Computed values

We ran r²SCAN+rVV10 on one Ru atom coadsorbed with 0.25 monolayer of N on Cu(111) (remark: not checked against measurements; the adatom is metastable, as it's lower once it enters or rearranges the surface; it may sink or react before it hops; the added element's arrangement is assumed) and found that its hopping diffusion barrier in the easiest direction is 2.235 eV.

We ran r²SCAN+rVV10 on a single molybdenum adatom on W(110) whose surface layer is a quarter Sb (remark: not checked against measurements; the adatom is metastable, as it's lower once it enters or rearranges the surface; it may sink or react before it hops; the added element's arrangement is assumed) and found that its hopping diffusion barrier in the easiest direction is 1.013 eV and its barrier for exchange with a surface atom is 0.244 eV.

We ran RPBE on an isolated W adatom on a pseudomorphic Ta monolayer on Mo(110) (remark: not checked against measurements; the added element's arrangement is assumed) and found that its hopping diffusion barrier in the easiest direction is 0.602 eV.

When a single Nb adatom on a pseudomorphic Nb monolayer on Ta(110) is calculated with RPBE (remark: not checked against measurements; functionals disagree on its spin; the added element's arrangement is assumed), the hopping diffusion barrier in the easiest direction is 0.277 eV.

We ran r²SCAN+rVV10 on a single Ru adatom on Ru(0001) under 3% biaxial compressive strain (remark: not checked against measurements; functionals disagree on its spin) and found that its hopping diffusion barrier in the easiest direction is 0.315 eV.